Simulation summary

Pd₅HgAs (P4/mmm), Co-on-Pd substitution (12-fold site), 1 in 20; r²SCAN (remark: doubtful); substitution energy 0.9 eV
ScCu₅ (P6/mmm), Ag-on-Cu substitution (6-fold site), 1 in 30; HSE06; substitution energy 0.4 eV
α-NiMoO₄, Ta-on-Mo substitution (site 1 of 2), 1 in 4; r2SCAN+rVV10; substitution energy -1.3 eV
tetragonal zircon BiVO4 (I41/amd), Cd substituting for V, 1 in 6; r²SCAN (remark: doubtful: it includes the strain energy of another functional's geometry); substitution energy 10.2 eV
Ag2ZnSnS3Te (P1), Se substituting for S (site 2 of 2), 1 in 15; SevenNet-l3i5 (machine-learned potential); substitution energy 0.1 eV
La₂Ir₃PdAl₄ (P4̄m2), Au-on-Pd substitution, 1 in 4; r²SCAN; substitution energy 0.7 eV
cubic perovskite SrFeO₃, Ga-on-Fe substitution, 1 in 7; HSE06; substitution energy -0.1 eV
NiAs-type SnCu (P6₃/mmc), Re-on-Sn substitution, 1 in 16; r²SCAN (remark: doubtful); substitution energy 3.6 eV
NaAlPb₂O₆ (R3), Pd-on-Na substitution, 1 in 4; GGA-PBEsol; substitution energy 3.4 eV
ordered Mg₀.₂Zn₀.₈O (R3m), N-on-O substitution (site 2 of 5), 1 in 20; MACE-MPA-0 (machine-learned potential); substitution energy 4.1 eV
FeRh₄ (I4/mmm), Co-on-Fe substitution, 1 in 5; r²SCAN (remark: not the ground state); substitution energy 0.0 eV
Ca₂InGaN₂ (P4mm), Al-on-Ga substitution, 1 in 4; MACE-MPA-0 (machine-learned potential); substitution energy -0.4 eV
Y₅Cu₄Ga (P4/mmm), Si-on-Ga substitution, 1 in 4; GGA-PBEsol; substitution energy 0.0 eV
Al₇P₄As₃ (C2), Sn-on-P substitution (site 2 of 2), 1 in 8; PET-OMat-S (machine-learned potential); substitution energy 2.8 eV
Sr₂Ag₂SeTeF₂ (P4mm), Y-on-Sr substitution (site 1 of 2), 1 in 8; r²SCAN; substitution energy 1.5 eV
Pd₂Si (P31m), As-on-Si substitution (site 2 of 2), 1 in 9; vdW-DF-C09 (remark: doubtful: it includes the strain energy of another functional's geometry); substitution energy 0.9 eV